Q: What does HSE12s give for the (10-10) surface of SrZn2 in P63/mmc (5.0 Å film)?
A: The work function Φ is 2.5 eV.

Q: What does r2SCAN+rVV10 give for neutral antisite Co on the Hf sublattice (CoHf) (site 2 of 2) in rhombohedral Co4 Hf3 Zr1 in #166 (32-atom cell, from the pure elements) (remark: doubtful: it includes the strain energy of another functional's geometry)?
A: The defect formation energy is 1.6 eV.

Q: What does DFT (r2SCAN) give for the neutral Pt vacancy (VPt) (6-fold site) in monoclinic La2 P1 Pd2 Pt6 in #8 (33-atom cell)?
A: The average outward breathing displacement of the defect's nearest neighbours is -0.045 Å and the maximum displacement of a host atom from its unrelaxed position is 0.176 Å.

Q: What does DFT-PBEsol give for Pt incorporated on the Ir sublattice (PtIr) (next to 1 Co and 6 La) in rhombohedral Au1 Co1 Ir2 La6 in #146 (1 in 6)?
A: The N(E) within ~0.4 eV of EF is 0.834 states/eV per atom.

Task: estimate the DFT (r2SCAN) result for tetragonal Ca1 Pd12 Sn3 in #123.
Answer: a 4.033 Å and c 16.03 Å

Q: What does hybrid DFT (HSE06) give for a neutral Nb-on-Ga antisite in GaNbO4 in I41md (36-atom cell, from the pure elements)?
A: The defect formation energy is -1.5 eV.

Q: What does DFT (r2SCAN) give for the neutral Sc vacancy (VSc) (next to 2 As, 3 Bi and 1 Sb) in monoclinic As1 Bi2 Sb1 Sc4 in #10 (32-atom cell)?
A: The N(E) within ~0.4 eV of EF is 0.276 states/eV per atom.

Task: estimate the PET-OMat-S (machine-learned potential) result for tetragonal Nb1 Sc1 Si1 (001) in #129 (14.6 Å film).
Answer: surface energy σ 0.9 J/m²

Task: estimate the hybrid DFT (HSE06) result for monoclinic Cu5 Ge1 in #12.
Answer: N(E) within ~0.2 eV of EF 0.223 states/eV per atom

Q: What does PBEsol+D3 give for triclinic Cd2 Hg3 S6 Se2 Zn3 in #1 (remark: doubtful: it includes the strain energy of another functional's geometry)?
A: The ΔEf is -0.6 eV/atom.

Q: What does mBEEF give for the neutral Al vacancy (VAl) (site 1 of 2) in tetragonal Al3 Ru4 Ti1 in #139 (32-atom cell)?
A: The N(E) within ~0.4 eV of EF is 0.779 states/eV per atom.

Task: estimate the DFT (LDA) result for the neutral H vacancy (VH) in orthorhombic As1 H1 Li2 Sr1 in #63 (40-atom cell).
Answer: total magnetization of the cell 1 μ_B and largest single-site spin moment (m_max) 0.115 μ_B